With harmonic transition-state theory on optB88-vdW//rev-vdW-DF2, we obtain for the reaction N2* → 2 N* on Al/Cu-terminated θ-CuAl2(101) (remark: the same calculation in rev-vdW-DF2 missed its lab check on barriers; the surface itself rearranges) a log10 of the reverse rate constant in s⁻¹ at 300 °C, per site at unit coverages of -12.7.
With PBE0-D3(BJ)/SMD//B3LYP-D4, we obtain for the aqueous oxidation of the Si-Ge bond of Si(GeH3)(OH)2-GeH3 (a cluster model of SiGe) by H2O2 (no further explicit waters, etchant at 1 mol/L, one-step oxidation) (remark: this method missed its lab check; ωB97M-V's barriers for Ge and SiGe are far above those from measured etch rates) a Δ‡G at 25 °C (greatest increase from the reactants or any preceding local minimum) of 111.7 kJ mol⁻¹ and a common logarithm of the transition-state theory (TST) rate per bond per second in 1 molar etchant at 25 °C of -6.8.
With RPBE//r2SCAN+rVV10, we obtain for the reaction Hf* + 4 F* + Hhfac(g) → Hf vacancy + HfF3(hfac)(g) + HF(g) at a top Hf atom (originally bonded to 6 F) on HfF$_{4}$($\bar{1}$11) slab (in-plane supercell area: 1.78 nm2) (remark: r2SCAN+rVV10 missed its lab check on which materials etch) a ΔE$_{rxn}$ per atom removed (overall reaction) of 1.36 eV.
Calculations on SiH2(NHtBu)2 adsorbed on bare bixbyite Y2O3(111) (molecular adsorption, coverage 0.52 nm⁻²) with r2SCAN+rVV10 yield a Q$_{Bader}$(adsorbate), net of 0.00 e and a vacuum energy level shift on adsorption of -0.14 eV.
Calculations on a Cl atom (in Cl3HOV; bonded to V; one of 2 alike) of the adsorbed product of the step O-H* + VOCl3 → O-VCl3(OH)* on (101) face of alpha-cristobalite SiO$_{2}$ carrying 4.9 hydroxyls per square nanometre as single silanols (surface coverage 0.61 nm⁻²) with PBEsol ΔSCF on r2SCAN+rVV10 geometries (remark: its lab check passed, but had no case like this; the product may have lower forms) yield a BE(Cl 2p3/2) relative to E$_{vac}$ of the surface prior to adsorption (single-line experimental calibration) of 204.52 eV.
Calculations on InAlP$_{2}$ (P-4m2) containing 1.4×10²¹ Be atoms/cm³ in place of 12.5% of the In atoms (ordered alloy, neutral dopants in a periodic supercell, undoped r2SCAN lattice parameters) with DFT-r2SCAN (remark: not checked against measurements) yield a (E$_{VBM}$ − E$_{F}$)_SOC − (E$_{VBM}$ − E$_{F}$)_noSOC for the rigid-band pristine host with the same number of holes of 0.026 eV.
With RPBE//r2SCAN+rVV10, we obtain for the reaction N-SiH2Cl* + N → N-SiHCl* + NH (hydrogen abstraction by a radical; following N-H* + SiH2Cl2 → N-SiH2Cl* + HCl; the grafted Si is bonded to one NH of the surface) on β-Si3N4(0001) with 6.0 NH2 and 6.0 NH per nm² (1.50 nm² cell) (remark: not checked against measurements; no other adsorption site was searched) a reactant adsorption energy (negative if bound) of 0.03 eV.
With DFT-HSE06, we obtain for a missing Si atom near the SiO$_{2}$/4H-SiC(1$\bar{1}$00) interface (d = 0.2 Å into 4H-SiC (interface 2), bonds to 3 C + 1 O) (remark: one site in one model; the defect moves or rebonds away from this site; this method missed its lab check) an E(+1/0) − E$_{V}$, with E$_{V}$ of amorphous SiO$_{2}$ of 4.23 eV, a trap level (+1/0) below E$_{C}$ of a-SiO$_{2}$ of 3.24 eV, a thermodynamic transition level ε(0/-2) relative to the 4H-SiC valence band maximum of 2.30 eV, a 0/-2 defect level measured down from the conduction-band bottom of 4H-SiC of 0.84 eV, an E(0/-2) − E$_{V}$, with E$_{V}$ of amorphous SiO$_{2}$ of 4.80 eV and a trap level (0/-2) below E$_{C}$ of a-SiO$_{2}$ of 2.67 eV.
Calculations on Si$_{Ga}$-V$_{Ga}$ in gallium(III) arsenide (charge-state-specific ground-state geometry) with DFT-HSE06 yield a formation enthalpy change ΔH$_{f}$ of the defect (q = -2, E$_{F}$ = E$_{VBM}$) at -1.5% hydrostatic volumetric strain of -139 meV, a formation enthalpy change ΔH$_{f}$ of the defect (q = -2, E$_{F}$ = E$_{VBM}$) at +1.5% hydrostatic volumetric strain of 120 meV, a ΔE$_{f}$ at -2% biaxial strain in the (001) plane, lowest-energy defect orientation, q = -2, E$_{F}$ = E$_{VBM}$ of -415 meV, a ΔE$_{f}$ at +2% biaxial strain in the (001) plane, lowest-energy defect orientation, q = -2, E$_{F}$ = E$_{VBM}$ of -147 meV, a formation energy at -1% strain under [110] uniaxial stress relative to the unstrained crystal, charge state -2, energetically most favourable orientation, Fermi level at the valence band maximum of -176 meV and a formation energy at +1% strain under [110] uniaxial stress relative to the unstrained crystal, charge state -2, energetically most favourable orientation, Fermi level at the valence band maximum of -38 meV.
Calculations on the reaction ZrI2* + F* + SiI4(g) → ZrI3* + SiFI3(g) at the added Zr atom (originally bonded to 6 F) on β-ZrF4(100) with one added ZrF4 unit (1.54 nm² cell) with ωB97M-V//r2SCAN+rVV10 (remark: not checked against measurements) yield a ligand-uptake reaction energy of -0.12 eV.
With BEEF-vdW on rev-vdW-DF2 geometries, we obtain for an ordered monolayer of the carboxylic acid C19H38O2 (R-COOH → RCOO* + ½ H2, R = octadecyl) on bare β-Mo$_{2}$N-type tetragonal W$_{2}$N(001) (2-molecule cell, 3.64 molecules/nm²) (remark: not checked against measurements; the uncoated surface has a lower, rebuilt form) a SAM formation energy per molecule vs the unfunctionalized surface and gas-phase precursor (negative if exothermic) of -3.74 eV.
Calculations on solid Mn(hmds)2(thf)2 (molecular solid, P21/c, 4 f.u. per primitive cell) with rev-vdW-DF2 yield an average Mn–N bond length of 2.010 Å, an average Mn–O bond length of 2.235 Å, a minimum intermolecular H–H distance of 2.17 Å, a shortest intermolecular C···H distance of 2.79 Å and a minimum intermolecular C–C distance of 3.53 Å.